{"compound": "BaSrPdO3", "space_group": "Imm2", "method": "MACE-MPA-0 (machine-learned potential)", "average volume per atom [Å³ per atom]": 16.9}